Q: What does r2SCAN+rVV10 give for zb-ZnO:Sn with Sn on 4.17% of cation sites and compensating cation vacancies on 4.17% (fully relaxed Zn₄₄Sn₂O₄₈ supercell, one special quasi-random structure)?
A: The cell volume normalised by the number of cation sites is 23.57 Å³.

Q: What does r2SCAN+rVV10 give for La,Ta-codoped polar orthorhombic Hf₀.₅Zr₀.₅O₂ (Pca2₁) with 6.25% La and 6.25% Ta on the cation sites (+2% biaxial strain relative to the polar phase's (001) plane, lowest-energy orientation for this phase, one Hf₁₄Zr₁₄La₂Ta₂O₆₄ SQS cell)?
A: The cell volume normalised by the number of cation sites is 34.95 Å³ and the mean biaxial stress (tension positive) is 5.8 GPa.

Task: estimate the r2SCAN+rVV10 result for antipolar orthorhombic (Pbca) ZrO2 with C on 1.56% of the anion sites and compensating vacancies on 1.56% of the O sites (stress-free, Zr32CO62 cell).
Answer: cell volume normalised by the number of cation sites 33.86 Å³

Task: estimate the r2SCAN+rVV10 result for Er-substituted Pbca Hf₀.₅Zr₀.₅O₂ (antipolar orthorhombic), Er/(all cations) = 6.25%, compensating O vacancy site fraction = 1.56% (+2% biaxial strain relative to the polar phase's (111) plane, lowest-energy orientation for this phase, one Hf₁₅Zr₁₅Er₂O₆₃ SQS cell).
Answer: cell volume normalised by the number of cation sites 34.41 Å³ and mean biaxial stress (tension positive) 7.3 GPa